Task: estimate the detailed balance with unit sticking on RPBE//rev-vdW-DF2 result for CH$_3$ on a C54 TiSi$_2$(131) surface terminated by both Si and Ti atoms (indexed with a < b < c) (remark: the same calculation in rev-vdW-DF2 missed its lab check on binding energies).
Answer: log10 of the desorption rate constant in s⁻¹ (200 °C) -1.4, log10 of the desorption rate constant in s⁻¹ (300 °C) 1.7 and log10 of the desorption rate constant in s⁻¹ (400 °C) 3.9

Task: estimate the DFT-r2SCAN result for an In atom (bonded to 5 O; 2.94 Å from the defect) at an O vacancy (charge 0; the missing O was bonded to 1 Ga and 3 Zn; nearest metals Ga at 1.4 Å, Zn at 1.7 Å, Zn at 2.0 Å, Zn at 2.2 Å and In at 2.9 Å) in a-In–Ga–Zn–O with cation ratio In:Ga:Zn = 1:1:2 (remark: not checked against measurements; a learned potential made the glass; with the core hole its sign may differ).
Answer: initial-state In 1s binding-energy shift (relative to its element's mean in the defect-free film) 0.20 eV and initial-state In 1s binding-energy shift (relative to the same atom without the defect) -0.06 eV

Task: estimate the optB88-vdW//rev-vdW-DF2 result for the decomposition of surface-bound SiI$_3$N(CH$_3$)$_2$ to surface-bound N(CH$_3$)$_2$ and SiI$_3$ on silicon-terminated Mo$_3$Si(110) (remark: the same calculation in rev-vdW-DF2 missed its lab check; an adsorbate has partly split).
Answer: activation barrier from the adsorbed reactant 0.30 eV

Task: estimate the r2SCAN+rVV10 result for the reaction [C2H3O2]* + Zr(NMe2)4 → NMe2* + [C2H3O2]Zr(NMe2)3* (Zr(NMe2)4 = tetrakis(dimethylamido)zirconium) at a full inhibitor layer of acetic acid (bound by AcOH + OH* → C2H3O2* + H2O; 4.5 per nm²), less one molecule per cell, on hydroxylated m-ZrO$_2$(-111) with 4.5 bridging OH/nm² (slab cell with a surface area of 1.33 nm²) (remark: not checked against measurements; in the adsorbed product the ligand only bridges to the surface).
Answer: reaction energy (from the separated reactants to the adsorbed products) -0.72 eV

Task: estimate the B2GP-PLYP-D3(BJ)//ωB97X-D3(BJ) result for the gas-phase ion-pair formation e⁻ + Si(NMe2)(OMe) → Si(OMe)⁺ + NMe2⁻ + e⁻ (remark: not checked against measurements).
Answer: thermochemical threshold energy at 0 K 9.64 eV

Task: estimate the rev-vdW-DF2 result for AlF$_2$* ⟶ AlF* + F* at the Al-terminated (110) facet of γ-phase TiAl (remark: this method missed its lab check).
Answer: activation barrier from the adsorbed reactant 0.61 eV

Q: What does HSE06 (partly with r2SCAN force constants) + T-matrix and Boltzmann transport give for the Ga$_{Ge}$ defect in diamond-cubic Ge in #227 ([defect] = 1×10²⁰ cm⁻³, q = -1, ignoring scattering from mobile carriers) (remark: the same calculation in r2SCAN missed its lab check on dopants that give free carriers)?
A: The mean phonon-defect scattering rate (0.5 THz) is 0.0031 ns⁻¹, the mean phonon-defect scattering rate (1 THz) is 0.053 ns⁻¹, the mean phonon-defect scattering rate (1.5 THz) is 0.36 ns⁻¹, the mean phonon-defect scattering rate (2 THz) is 5.0 ns⁻¹, the mean phonon-defect scattering rate (3 THz) is 8.3 ns⁻¹ and the mean phonon-defect scattering rate (4 THz) is 3.4 ns⁻¹.

Q: What does transition-state theory on r2SCAN+rVV10 give for tetrakis(dimethylamido)hafnium adsorbed on a full inhibitor layer of methanethiol (bound by MeSH → CH3S* + ½ H2; 6.3 per nm²), less one molecule per cell, on pristine Ru(0001) (10 Pa gas pressure, 1.57 nm² cell) (remark: not checked against measurements; the inhibitors move aside, over an unknown barrier; with estimated vibrations)?
A: The log10 of the equilibrium fractional coverage by the intact molecule, ignoring reactions (250 °C) is -11.2.